DFT results

| formula | space group | functional | calculated energy gap [eV] |
|---|---|---|---|
| MoRu5Si4 | #123 | AM05 | 0.0 |